First-principles data

Y5AuGa4 (P4/mmm) / r2SCAN / mean atomic volume 22.8 Å³/atom